Computed values

(100)-oriented monoclinic cobalt digermanide surface (No. 12), 14.4 Å slab by r²SCAN -> γ_surf 1.11 J m⁻²
V3Ru5 (Pbam), (100) surface, 13.0 Å film by vdW-DF-C09 (remark: doubtful: it includes the strain energy of another functional's geometry) -> γ_surf 3.64 J m⁻²
(100)-oriented tetragonal RuRhCo surface (No. 107), 9.2 Å slab by GGA-PBEsol -> γ_surf 2.97 J m⁻²
(001)-oriented orthorhombic HfNb2Sb surface (No. 63), 3.6 Å slab by PET-MAD-S 1.6 (machine-learned potential) -> γ_surf 1.94 J m⁻²